DFT results

Neutral interstitial Hf in Hf1 La2 O5 [C2/c] (48-atom host supercell) was studied in vdW-DF-cx (remark: doubtful: differences from other cells or methods may come from unequal k-meshes, smearings or other settings), where its maximum site-projected spin moment equals 0.648 Bohr magnetons. Within r²SCAN+SOC, Hf4 N4 Nb3 Ta1 [I4mm] is found to have a D(E) averaged from about 0.4 eV below to about 0.4 eV above E_F of 0.458 states/eV per atom and a ΔE_mix vs. P4/nmm HfNbN and P4/nmm HfTaN of 0.916 meV per atom. P substituting for C (site 2 of 4) in Ti4Ta3NbC8 [C2/m] (12.5% P) was studied in r2SCAN meta-GGA, where its cell parameter a equals 20.85 Å, its cell parameter along the b axis equals 3.157 Å, its cell length c equals 5.502 Å, its avg. dopant–NN distance (6 neighbors) equals 2.408 Å and its relative change in volume per atom equals 5.758 %. The (100) surface of Ba2Sr3Pd [Immm] (4.4 Å film) was studied in r2SCAN meta-GGA, where its D(E) averaged from about 0.2 eV below to about 0.2 eV above E_F equals 1.477 states/eV per atom. Within HSE06 hybrid DFT, neutral B at an interstitial site in Si4 Ta1 W1 [C2/m] (36-atom host supercell) is found to have a D(E) averaged from about 0.4 eV below to about 0.4 eV above E_F of 0.166 states/eV per atom. An In dopant on a Ge site (site 2 of 2) in ordered Sn0.25Ge0.75O2 [C2] (on 1 of 6 sublattice sites) was studied in r²SCAN0 (remark: doubtful: the run may have ended in a false, metastable or unconverged electronic or spin state), where its calculated largest energy gap near the Fermi level equals 3.842 eV, its calculated gap between the highest occupied and lowest unoccupied levels equals 0.000 eV and its maximum site-projected spin moment equals 0.365 Bohr magnetons. Within vdW-DF-cx, an Au dopant on a Rh site (site 1 of 2) in Al16 Rh7 Ti6 [Fm-3m] (on 1 of 7 sublattice sites) is found to have a D(E) averaged from about 0.4 eV below to about 0.4 eV above E_F of 0.444 states/eV per atom. Within DFT (PBEsol), a Pd dopant on a Hf site in Ge1 Hf2 [I4/mcm] (on 1 of 16 sublattice sites) is found to have a D(E) averaged from about 0.4 eV below to about 0.4 eV above E_F of 0.558 states/eV per atom. Within BLYP, Ga3 Sr2 [Cmcm] is found to have a calculated energy gap of 0.00 eV. Within r2SCAN meta-GGA, a neutral La vacancy (next to 18 Pt) in La1 Ni1 Pt4 [P-31m] (vs. pure elements, 36 atoms/cell) is found to have a ΔE_f of 6.14 eV. Within r2SCAN meta-GGA, C14 HfFe2 is found to have a D(E) averaged from about 0.4 eV below to about 0.4 eV above E_F of 0.513 states/eV per atom, a spin polarization near the Fermi level of -2.09 % and a maximum site-projected spin moment of 2.321 Bohr magnetons. A (100)-cut slab of Al2 Ca1 Zn2 (approximately 8 Å thick, with Si on the outermost Al sites) was studied in DFT (PBEsol) (remark: doubtful), where its D(E) averaged from about 0.2 eV below to about 0.2 eV above E_F equals 0.359 states/eV per atom. Within optB86b-vdW+SOC, Mn2Fe4MgZnN2 [I4/mmm] (remark: doubtful: it includes the strain energy of another functional's geometry) is found to have a ΔE_mix vs. P4/mmm MnFe2ZnN and P4/mmm MnFe2MgN of 4.137 meV per atom. Within r2SCAN meta-GGA, the (110) surface plane of Rh1 S4 Ti2 [C2/m] (film thickness 9.7 Å) is found to have a D(E) averaged from about 0.2 eV below to about 0.2 eV above E_F of 0.442 states/eV per atom. Within DFT (PBEsol), neutral C at an interstitial site in Au6 Pd7 Sn3 [P4/mmm] (vs. pure elements, 32 atoms/cell) (remark: doubtful: the cell's symmetry or starting geometry may have kept it from a lower structure) is found to have a ΔE_f of 4.43 eV. Within DFT (PBEsol), NbMoN [P4/nmm] (remark: without LO-TO splitting) is found to have a highest-frequency Γ mode without LO–TO splitting of 591 cm-1. The (10-10) surface plane of kotulskite (palladium monotelluride) (film thickness 3.6 Å) was studied in HSE06 hybrid DFT (remark: doubtful: it includes the strain energy of another functional's geometry), where its E_surf equals 0.26 J/m2. Within DFT (PBEsol), Ga substituting for Te in α-TeO2 [P41212] (1 in 8) (remark: doubtful: the moment doesn't fit the electron count, so bands are partly filled on this k-mesh) is found to have a total magnetization of the cell of 0.724 Bohr magnetons and a maximum site-projected spin moment of 0.053 Bohr magnetons. Within OFR2, a Si dopant on a Pt site (site 3 of 3) in tetragonal Pt3Al [P4/mbm] (on 1 of 24 sublattice sites) is found to have a D(E) averaged from about 0.4 eV below to about 0.4 eV above E_F of 0.412 states/eV per atom. Within MACE-MPA-0 (machine-learned potential), Ti2W2C3 [C2/m] is found to have a bulk modulus of 255 GPa. The (010) surface plane of ordered Mg0.5Hg0.5S [Cm] (film thickness 4.1 Å) was studied in HSE06 hybrid DFT, where its E_surf equals 0.32 J/m2. Within r2SCAN meta-GGA, La2AgIn3 [P3m1] is found to have a cell parameter a of 4.916 Å and a cell length c of 7.985 Å. The (010) surface plane of As5 P1 Sc6 [C2/m] (film thickness 11.4 Å) was studied in r2SCAN meta-GGA, where its average distance from each atom to its closest neighbor equals 2.657 Å, its vertical distance between the film's topmost and bottommost nuclei equals 9.891 Å and its shortest nearest-neighbor distance equals 2.546 Å. Within EAM (force field), Mo1 Ta5 [P4/mmm] is found to have a V/N of 17.6 Å³ per atom. Within PET-MAD-S 1.6+D3(BJ) (machine-learned potential), Mg3 S1 Te4 Zn2 [Cm] is found to have a V/N of 28.9 Å³ per atom. Within r²SCAN+SOC, Cu4 Pd1 Pt4 [I4/mmm] is found to have a D(E) averaged from about 0.2 eV below to about 0.2 eV above E_F of 0.628 states/eV per atom. The (010) surface of Sr2Zn3O5 [Immm] (6.3 Å film) was studied in vdW-DF3-opt1, where its E_vac − E_CBM equals 3.47 eV. The (010) surface plane of cobalt phosphosulfide [Pmn21] (film thickness 8.7 Å) was studied in HISS, where its calculated energy gap equals 0.00 eV. As measured, bulk CoPS (pyrite-type derivative, tetragonal) has a band gap of 0.4 eV (298 K). Within r²SCAN+rVV10, the (10-10) surface plane of Ir1 Ru1 [P-3m1] (film thickness 4.7 Å) is found to have a D(E) averaged from about 0.2 eV below to about 0.2 eV above E_F of 1.021 states/eV per atom. An Ag dopant on a Ta site in cubic potassium tantalate (on 1 of 8 sublattice sites) was studied in r²SCAN+D3(BJ)-ATM (remark: doubtful), where its total magnetization of the cell equals 0.000 Bohr magnetons and its maximum site-projected spin moment equals 0.000 Bohr magnetons. Within r2SCAN meta-GGA, the (001) surface plane of Ag1 Ca2 N1 [Cmcm] (film thickness 9.8 Å) is found to have a vacuum work function of 2.70 eV. Within DFT-LDA, Ag3 Rh1 Zn4 [P4/mmm] (remark: doubtful: it includes the strain energy of another functional's geometry) is found to have a formation energy from the elements of -0.15 eV atom⁻¹.